Calculated properties

* fluorinated wurtzite ZnO(10-10) with 11.9 F/nm², ligand transfer F* + SiCl4 → Cl* + SiFCl3, which hands Cl to a top Zn atom (originally bonded to 4 F and 1 O; already with 1 Cl in place of as many F), 1.34 nm² cell: r²SCAN+rVV10 (remark: the surface is metastable, as it has a lower form) zero-point energy correction to the activation barrier, relative to the adsorbed state 0.00 eV, ΔZPE of the transition state relative to the separated reactants 0.01 eV, ΔZPE_ads (before reaction) 0.02 eV, ΔE_ZPE for the reaction, from isolated reactants to isolated products 0.01 eV